Computed values

Compound	Space group	Functional	C33 [GPa]	C44 [GPa]	C66 [GPa]	observed
CaF2	Fm-3m	BLYP	151	27.8	27.8	C44 = 34.09 GPa (single crystal, 273.1 K), C66 = 33.8 GPa (fluorite, single crystal)
delafossite CoPdO2	R-3m	r2SCAN+D4	610	60.1	111	-
rhombohedral perovskite PrAlO3	-	revPBE+D3	397	121	108	-
chalcopyrite ZnSiP2	I-42d	revPBE	128	68.0	65.5	-
AlB2-type ScB2	-	DFT (LDA)	405	205	241	-
Y-124 (Ba2YCu4O8)	-	PBE+D3	184	13.1	52.9	-
Re2C	P63/mmc	optB88-vdW	922	243	243	-
sodalite-type Ca4Al6WO16	I-43m	vdW-DF3-opt2	108	52.0	52.0	-